Calculated properties

According to DFT-PBEsol, AgAu4Ca2Sb3 (No. 115) has an E_f of -0.44 eV/atom. At the DFT-r2SCAN level, Cd2MgO7Zn4 (No. 8) (biaxial ε∥ = -0.5%, (001) plane) shows an energy relative to the unstrained structure of 0.408 meV atom⁻¹ and a mean biaxial stress (tension positive) of -1.240 GPa. According to AFQMC, ClKO2 (No. 15) has a cohesion energy of 2.656 eV/atom. At the DFT-PBEsol level, ordered Ta2.5Nb1.5Pt (No. 38) shows a longitudinal wave speed cL in a polycrystal of 4.348 km/s, a transverse acoustic velocity vT in polycrystalline form of 1.912 km/s and a Debye characteristic temperature from elastic data of 249.7 K. At the DFT-PBEsol level, BrCaCl5MgTl2 (No. 1) shows a distance from Ca to its farthest first-shell neighbor of 2.852 Å. According to DFT-PBEsol, K2Se4TlV (No. 121) (external pressure of 1.5 GPa) (remark: doubtful) has an average electronic part of the relative permittivity of 7.522 and a direction-averaged n(0) of 2.743. According to DFT-PBEsol, Ag2BaCd4SrZn2 (No. 38) has a bulk elastic modulus of 50 GPa. According to DFT-r2SCAN, Ca2S5SeSn4 (No. 65) (remark: doubtful: the cell and its end members may not have kept one structure) has an alloy formation enthalpy from the I4/mmm parent compounds CaSn2S3 and CaSn2Se3 of 12.32 meV atom⁻¹.